Within vdW-DF2, a sheet of TiS2 (two layers, turned 180°, S over S) is found to have a binding energy of the two layers of 0.282 J/m².
Ni$_2$SnBi (space group P$\bar{6}$m2) (SL with (m, n) = (3, 3)) was studied in MACE-MPA-0 (machine-learned potential), where its volume equals 18.8 Å³ per atom.
PbMgSe$_2$ (space group P6$_3$mc) was studied in DFT-PBEsol, where its electron effective mass equals 0.66 electron masses.
Within MACE-MPA-0 (machine-learned potential), YbRbSSe (space group R3m) is found to have a bulk modulus of 24 GPa.